Formula  Symmetry  Theory  ρ [g/cm3]  E_hull (compound itself excluded from the hull) [meV/atom]  Crystal binding energy relative to isolated atoms [eV/atom]  DOS at the Fermi level [per eV per atom]
FeNiAs  Pm, monoclinic  r²SCAN  8.17  73  4.18  0.28